First-principles data

GaZr4N2S (P-6m2), bismuth at the zirconium position (site 2 of 2), 1-in-16 replacement
functional: GGA-PBEsol
remark: doubtful
substitution energy: 3.50 eV

AgCuInGaSe4 (I-4), Tl substituting for In, 1 in 4
functional: r²SCAN
substitution energy: 1.08 eV

Hg5ZnS3Se3 (P3m1), Sb substituting for Se (site 1 of 3), 1 in 9
functional: GAM
substitution energy: 1.18 eV

chromium tin oxide CrSnO2 (R-3m), nitrogen at the oxygen position, 1-in-14 replacement
functional: GGA-PBEsol
remark: doubtful
substitution energy: 2.90 eV

Nb5Bi (C2/m), Sb substituting for Bi, 1 in 4
functional: r2SCAN+SOC
remark: doubtful: it includes the strain energy of another functional's geometry
substitution energy: -1.25 eV

Mg2SiO4 (dimagnesium silicate) (P-3m1), beryllium at the silicon position, 1-in-6 replacement
functional: GGA-PBEsol
substitution energy: 6.37 eV

Heusler FeCo2Si, tin at the silicon position, 1-in-8 replacement
functional: HSE
substitution energy: 1.75 eV

WAs2 (tungsten diarsenide) (C2/m), germanium at the arsenic position (6-fold site), 1-in-24 replacement
functional: DFT-LDA
remark: doubtful: it includes the strain energy of another functional's geometry
substitution energy: -0.17 eV

Cu17In2 (R-3m), Pb substituting for In, 1 in 4
functional: PET-OMat-S (machine-learned potential)
substitution energy: 0.43 eV

δ′-dititanium nitride, silicon at the titanium position, 1-in-20 replacement
functional: r2SCAN+SOC
remark: doubtful: it includes the strain energy of another functional's geometry
substitution energy: 3.20 eV

TiSe2O6 (R3), scandium at the titanium position, 1-in-4 replacement
functional: rVV10
substitution energy: 0.50 eV

silver iron tin selenide Ag2FeSnSe4 (Pmn2_1), lead at the tin position, 1-in-4 replacement
functional: r²SCAN
substitution energy: 0.38 eV

Ta2Co intermetallic (I4/mcm), chromium at the cobalt position, 1-in-8 replacement
functional: r2SCAN+rVV10
substitution energy: 1.71 eV

Ga5In3Se6S2 (Pm), aluminum at the gallium position (site 4 of 5), 1-in-10 replacement
functional: DFT-LDA
remark: doubtful: it includes the strain energy of another functional's geometry
substitution energy: -0.44 eV

fcc Fe (Fm-3m), Au substituting for Fe, 1 in 27
functional: AM05
remark: doubtful: it includes the strain energy of another functional's geometry
substitution energy: 0.40 eV

Cu3N (tricopper nitride) (Pm-3m), antimony at the copper position, 1-in-24 replacement
functional: GAM
remark: doubtful
substitution energy: 1.02 eV

calcium indium oxide Ca6In2O (Fm-3m), carbon at the oxygen position, 1-in-4 replacement
functional: GGA-PBEsol
substitution energy: 6.58 eV

Ti2Pd3 intermetallic (C2/m), cadmium at the titanium position, 1-in-12 replacement
functional: r²SCAN
remark: doubtful: it includes the strain energy of another functional's geometry
substitution energy: 0.55 eV

SnSiGe2 (Pmc2_1), antimony at the tin position (site 1 of 2), 1-in-8 replacement
functional: r²SCAN
remark: doubtful
substitution energy: 0.57 eV

ZnCd3Se3Te (Pm), indium at the zinc position, 1-in-4 replacement
functional: GGA-PBEsol
substitution energy: 1.08 eV

A15 IrV3, platinum at the vanadium position, 1-in-24 replacement
functional: r²SCAN
substitution energy: 0.30 eV

cubic antiperovskite SnBa3N, germanium at the tin position, 1-in-8 replacement
functional: HSE
substitution energy: 0.71 eV

iridium germanide IrGe4 (P3_121), arsenic at the germanium position (site 2 of 3), 1-in-24 replacement
functional: DFT-LDA
remark: doubtful: it includes the strain energy of another functional's geometry
substitution energy: -0.10 eV

Nb2Pd9Bi intermetallic (P4/mmm), tantalum at the niobium position, 1-in-4 replacement
functional: GGA-PBEsol
substitution energy: -0.24 eV